Simulation summary

DFT (r2SCAN) predicts that an O atom (bonded to 2 In and 1 Ga; 3.67 Å from the defect) at an O vacancy holding one H (charge +1; as H on metal; the missing O was bonded to 2 Ga and 1 Zn; nearest metals Ga at 1.7 Å, Zn at 1.8 Å, Ga at 2.8 Å, Zn at 3.4 Å and Ga at 3.7 Å) in a-InGaZnO4 at a low density of 5.24 g/cm³ (remark: such values missed their lab check; a learned potential made the glass; the structure isn't a minimum in HSE06; includes a lasting rearrangement of the glass) has an oxygen-17 quadrupolar coupling C_Q of 4.96 MHz and an electric field gradient asymmetry parameter of 0.41. ωB97M-V//ωB97X-D3(BJ) predicts that the gas-phase dissociative electron attachment e⁻ + GaMeI → GaI + CH3⁻ (remark: not checked against measurements) has a thermochemical threshold at 0 K of 0.86 eV.